| Formula | Space group | Theory | Remark | Formation energy per atom [eV per atom] |
|---|---|---|---|---|
| CsNaPH | P3m1 | rMS-RPBEl | doubtful: it includes the strain energy of another functional's geometry | -0.3 |
| In8Y2LaCa | R3m | BLYP | doubtful: it includes the strain energy of another functional's geometry | -0.2 |
| Ti5TaIn4 | P4/mmm | PET-OMat-S (machine-learned potential) | - | -0.1 |
| Bi2AgCu3O6 | P2_1/c | r2SCAN | - | -0.8 |
| Bi4Pt2Ni2Ti3 | C2 | r2SCAN | - | -0.4 |
| ordered Sr0.875Ca0.125Mg0.25Zn0.75 | Fmm2 | r2SCAN | - | -0.1 |
| Au2SrBa4O8 | I4/mmm | PBEsol+D3(BJ) | doubtful: it includes the strain energy of another functional's geometry | -2.2 |
| Ti2Te | I4/mmm | mBEEF | doubtful: it includes the strain energy of another functional's geometry | -0.5 |